Simulation summary

| crystal | case | theory | remark | QCC C_Q for Zn-67 [MHz] |
|---|---|---|---|---|
| amorphous Ga-Zn oxide (Ga:Zn = 1:5) | Zn atom (bonded to 4 O; 3.83 Å from the defect) at an O vacancy (charge 0; the missing O was bonded to 1 Ga and 3 Zn; nearest metals Ga at 1.4 Å, Zn at 1.7 Å, Zn at 2.0 Å, Zn at 2.3 Å and Zn at 3.4 Å) | HSE06 on r²SCAN geometries | such values missed their lab check; a learned potential made the glass | 17.1 |